DFT results

Task: estimate the HSE result for BeMgCd2Te4 (Cm, No. 8) (remark: doubtful: it includes the strain energy of another functional's geometry).
Answer: energy of mixing from BeCd3Te4 and BeMg3Te4 in the Cm structure 3.791 meV/atom